Simulation summary

r2SCAN gives In1 Pt2 Sn1 Sr1 (P2₁/m, monoclinic) a Sn 5s orbital occupancy per atom of 1.5, a DOS-weighted average of E − E_F over occupied Sn 5s states of -7.65 eV, a Sn 5p orbital occupancy per atom of 2.8 and a DOS-weighted average of E − E_F over occupied Sn 5p states of -3.29 eV.

r2SCAN+U predicts that CuTiTeO6 (C2/c) has a Cu 3d orbital occupancy per atom of 9.2, a centroid of the occupied Cu 3d PDOS (E_VBM = 0) of -3.32 eV, a Ti 3d orbital occupancy per atom of 1.9, a centroid of the occupied Ti 3d PDOS (E_VBM = 0) of -3.15 eV, a Te 5s orbital occupancy per atom of 0.7 and a centroid of the occupied Te 5s PDOS (E_VBM = 0) of -9.39 eV.

r2SCAN gives C3 Cr2 Ga3 V4 (C2/c, monoclinic) a V 3d orbital occupancy per atom of 3.9, a DOS-weighted average of E − E_F over occupied V 3d states of -2.65 eV, a Cr 3d orbital occupancy per atom of 5.1, a DOS-weighted average of E − E_F over occupied Cr 3d states of -2.53 eV, a Ga 4s orbital occupancy per atom of 1.1 and a DOS-weighted average of E − E_F over occupied Ga 4s states of -6.60 eV.

r2SCAN predicts that Au6 Cu5 Ti1 (Immm, orthorhombic) has a Ti 3d orbital occupancy per atom of 2.9, a DOS-weighted average of E − E_F over occupied Ti 3d states of -2.52 eV, a Cu 3d orbital occupancy per atom of 9.8, a DOS-weighted average of E − E_F over occupied Cu 3d states of -2.63 eV, an Au 5d orbital occupancy per atom of 9.7 and a DOS-weighted average of E − E_F over occupied Au 5d states of -5.01 eV.

r2SCAN predicts that La2OSe2 (P21/c) has a Se 4p orbital occupancy per atom of 4.6 and a centroid of the occupied Se 4p PDOS (E_VBM = 0) of -1.51 eV.

r2SCAN predicts that La2 Pt4 Sb3 Sn1 (P4̄m2, tetragonal) has a La 5d orbital occupancy per atom of 2.1, a DOS-weighted average of E − E_F over occupied La 5d states of -2.65 eV, a La 4f orbital occupancy per atom of 0.2, a DOS-weighted average of E − E_F over occupied La 4f states of -1.83 eV, a Pt 5d orbital occupancy per atom of 9.1 and a DOS-weighted average of E − E_F over occupied Pt 5d states of -3.76 eV.

r2SCAN predicts that Cu1 La3 Ru1 (P1̄, triclinic) has a La 5d orbital occupancy per atom of 2.3, a DOS-weighted average of E − E_F over occupied La 5d states of -1.68 eV, a La 4f orbital occupancy per atom of 0.2, a DOS-weighted average of E − E_F over occupied La 4f states of -1.63 eV, a Ru 4d orbital occupancy per atom of 7.4 and a DOS-weighted average of E − E_F over occupied Ru 4d states of -2.05 eV.

r2SCAN gives C2 Hf4 Se1 Te1 (P6̄m2, hexagonal) a Hf 5d orbital occupancy per atom of 3.0, a DOS-weighted average of E − E_F over occupied Hf 5d states of -3.88 eV, a C 2p orbital occupancy per atom of 3.4, a DOS-weighted average of E − E_F over occupied C 2p states of -4.00 eV, a Te 5s orbital occupancy per atom of 1.6 and a DOS-weighted average of E − E_F over occupied Te 5s states of -12.90 eV.

r2SCAN gives Ca2 Ge4 Pt3 Zr1 (P4̄m2, tetragonal) a Ge 4p orbital occupancy per atom of 3.1 and a DOS-weighted average of E − E_F over occupied Ge 4p states of -3.23 eV.

r2SCAN predicts that Y3Mg3Rh2Au (P-62m) has an Y 4d orbital occupancy per atom of 2.2, a DOS-weighted average of E − E_F over occupied Y 4d states of -2.11 eV, a Rh 4d orbital occupancy per atom of 8.6, a DOS-weighted average of E − E_F over occupied Rh 4d states of -2.32 eV, an Au 5d orbital occupancy per atom of 9.7 and a DOS-weighted average of E − E_F over occupied Au 5d states of -5.46 eV.

r2SCAN+rVV10 predicts that Ba2GeS4 (P21/m) has a Ba 5p orbital occupancy per atom of 6.0, a centroid of the occupied Ba 5p PDOS (E_VBM = 0) of -11.99 eV, a Ge 4s orbital occupancy per atom of 1.2, a centroid of the occupied Ge 4s PDOS (E_VBM = 0) of -9.92 eV, a Ge 4p orbital occupancy per atom of 2.3 and a S 3p orbital occupancy per atom of 5.0.

r2SCAN+U gives Np1 O6 Pb2 Tl2 (C2/m, monoclinic) an O 2p orbital occupancy per atom of 4.7 and a centroid of the occupied O 2p PDOS (E_VBM = 0) of -2.18 eV.

r2SCAN+rVV10 predicts that Cs1 K3 Sb2 Zn1 (P6₃/mmc, hexagonal) has a Cs 5p orbital occupancy per atom of 6.0, a centroid of the occupied Cs 5p PDOS (E_VBM = 0) of -9.48 eV, a K 3p orbital occupancy per atom of 6.0, a centroid of the occupied K 3p PDOS (E_VBM = 0) of -14.61 eV, a Zn 3d orbital occupancy per atom of 10 and a centroid of the occupied Zn 3d PDOS (E_VBM = 0) of -6.88 eV.

r2SCAN gives CsUBS4 (P21/m) a S 3p orbital occupancy per atom of 4.5 and a centroid of the occupied S 3p PDOS (E_VBM = 0) of -2.81 eV.

r2SCAN predicts that P1 Sn1 Zr3 (Cmcm, orthorhombic) has a Zr 4d orbital occupancy per atom of 3.1, a DOS-weighted average of E − E_F over occupied Zr 4d states of -2.01 eV, a Sn 5s orbital occupancy per atom of 1.3, a DOS-weighted average of E − E_F over occupied Sn 5s states of -7.84 eV, a Sn 5p orbital occupancy per atom of 3.1 and a DOS-weighted average of E − E_F over occupied Sn 5p states of -2.49 eV.

r2SCAN gives La4 O24 Te3 Ti5 (P1, triclinic) a La 5d orbital occupancy per atom of 1.0, a centroid of the occupied La 5d PDOS (E_VBM = 0) of -3.76 eV, a La 4f orbital occupancy per atom of 0.2, a centroid of the occupied La 4f PDOS (E_VBM = 0) of -2.77 eV, a Ti 3d orbital occupancy per atom of 2.0 and a centroid of the occupied Ti 3d PDOS (E_VBM = 0) of -3.84 eV.

r2SCAN gives C1 N1 S1 Zr3 (P3̄m1, trigonal) a S 3p orbital occupancy per atom of 4.6 and a DOS-weighted average of E − E_F over occupied S 3p states of -5.32 eV.

r2SCAN+rVV10 predicts that Np2 Rb3 Se6 U1 (C2/m, monoclinic) has a Rb 4p orbital occupancy per atom of 6.0, a centroid of the occupied Rb 4p PDOS (E_VBM = 0) of -12.26 eV, a U 6d orbital occupancy per atom of 2.0, a U 5f orbital occupancy per atom of 3.1, a centroid of the occupied U 5f PDOS (E_VBM = 0) of -0.46 eV and a Np 6d orbital occupancy per atom of 1.9.

r2SCAN+U gives K3 O7 Si2 V1 (Cmcm, orthorhombic) an O 2p orbital occupancy per atom of 5.2 and a centroid of the occupied O 2p PDOS (E_VBM = 0) of -3.81 eV.

r2SCAN predicts that Co1 Ni1 Sb6 (C2/m, monoclinic) has a Co 3d orbital occupancy per atom of 8.1, a DOS-weighted average of E − E_F over occupied Co 3d states of -2.14 eV, a Ni 3d orbital occupancy per atom of 8.9, a DOS-weighted average of E − E_F over occupied Ni 3d states of -2.78 eV, a Sb 5s orbital occupancy per atom of 1.7 and a DOS-weighted average of E − E_F over occupied Sb 5s states of -9.74 eV.

r2SCAN+rVV10 predicts that Rh2 Te2 Y5 (Cmce, orthorhombic) has a Te 5p orbital occupancy per atom of 4.6 and a DOS-weighted average of E − E_F over occupied Te 5p states of -3.99 eV.

r2SCAN predicts that Au5 Cu4 Zn1 (P4/mmm, tetragonal) has a Cu 3d orbital occupancy per atom of 9.8, a DOS-weighted average of E − E_F over occupied Cu 3d states of -2.54 eV, an Au 5d orbital occupancy per atom of 9.8, a DOS-weighted average of E − E_F over occupied Au 5d states of -4.90 eV, a Zn 3d orbital occupancy per atom of 10 and a DOS-weighted average of E − E_F over occupied Zn 3d states of -7.90 eV.

r2SCAN+rVV10 predicts that As1 Te5 Y6 (C2/m, monoclinic) has an Y 4d orbital occupancy per atom of 2.2, an As 4s orbital occupancy per atom of 1.5, a DOS-weighted average of E − E_F over occupied As 4s states of -11.68 eV, an As 4p orbital occupancy per atom of 3.8, a DOS-weighted average of E − E_F over occupied As 4p states of -3.63 eV and a Te 5s orbital occupancy per atom of 1.6.

r2SCAN gives CaPdAs2 (Cmcm) a Pd 4d orbital occupancy per atom of 9.2, a DOS-weighted average of E − E_F over occupied Pd 4d states of -3.76 eV, an As 4s orbital occupancy per atom of 1.8, a DOS-weighted average of E − E_F over occupied As 4s states of -11.16 eV, an As 4p orbital occupancy per atom of 3.8 and a DOS-weighted average of E − E_F over occupied As 4p states of -3.53 eV.

r2SCAN predicts that CsMgCl₃·6H₂O (C2/c, monoclinic) has a Cs 5p orbital occupancy per atom of 6.0, a centroid of the occupied Cs 5p PDOS (E_VBM = 0) of -5.55 eV, an O 2p orbital occupancy per atom of 5.1, a centroid of the occupied O 2p PDOS (E_VBM = 0) of -3.72 eV, a H 1s orbital occupancy per atom of 0.4 and a centroid of the occupied H 1s PDOS (E_VBM = 0) of -6.52 eV.

r2SCAN+rVV10 predicts that Pb1 S6 Sn3 (P2₁/m, monoclinic) has a S 3p orbital occupancy per atom of 4.6 and a centroid of the occupied S 3p PDOS (E_VBM = 0) of -2.90 eV.

r2SCAN predicts that Ba1 Cs2 F7 Na2 (C2/m, monoclinic) has a Cs 5p orbital occupancy per atom of 5.9, a DOS-weighted average of E − E_F over occupied Cs 5p states of -5.12 eV, a Ba 5p orbital occupancy per atom of 5.9, a DOS-weighted average of E − E_F over occupied Ba 5p states of -9.08 eV, a F 2p orbital occupancy per atom of 5.7 and a DOS-weighted average of E − E_F over occupied F 2p states of -1.27 eV.

r2SCAN+U predicts that Ba2 Mo1 O6 Y1 (P2₁/c, monoclinic) has a Ba 5p orbital occupancy per atom of 5.9, a centroid of the occupied Ba 5p PDOS (E_VBM = 0) of -12.43 eV, an Y 4d orbital occupancy per atom of 1.3, a centroid of the occupied Y 4d PDOS (E_VBM = 0) of -3.90 eV, a Mo 4d orbital occupancy per atom of 3.4 and a centroid of the occupied Mo 4d PDOS (E_VBM = 0) of -4.89 eV.

r2SCAN+U gives CuHgMn2O6 (C2/m) a Cu 3d orbital occupancy per atom of 9.2, a centroid of the occupied Cu 3d PDOS (E_VBM = 0) of -3.40 eV, a Hg 5d orbital occupancy per atom of 9.7, a centroid of the occupied Hg 5d PDOS (E_VBM = 0) of -6.71 eV, a Mn 3d orbital occupancy per atom of 4.8 and a centroid of the occupied Mn 3d PDOS (E_VBM = 0) of -4.52 eV.

r2SCAN+rVV10 predicts that Rb4As3 (Cmcm) has a Rb 4p orbital occupancy per atom of 6.0, a centroid of the occupied Rb 4p PDOS (E_VBM = 0) of -12.30 eV, an As 4s orbital occupancy per atom of 1.7, a centroid of the occupied As 4s PDOS (E_VBM = 0) of -9.95 eV, an As 4p orbital occupancy per atom of 4.1 and a centroid of the occupied As 4p PDOS (E_VBM = 0) of -1.85 eV.

r2SCAN gives Co5 Ga7 Sc1 (Imm2, orthorhombic) a Ga 4p orbital occupancy per atom of 2.3 and a DOS-weighted average of E − E_F over occupied Ga 4p states of -4.20 eV.

r2SCAN+rVV10 predicts that Se2 Sr1 Te1 (Pmn2₁, orthorhombic) has a Te 5s orbital occupancy per atom of 1.9, a centroid of the occupied Te 5s PDOS (E_VBM = 0) of -10.92 eV, a Te 5p orbital occupancy per atom of 3.9, a centroid of the occupied Te 5p PDOS (E_VBM = 0) of -2.85 eV, a Se 4p orbital occupancy per atom of 4.8 and a centroid of the occupied Se 4p PDOS (E_VBM = 0) of -2.22 eV.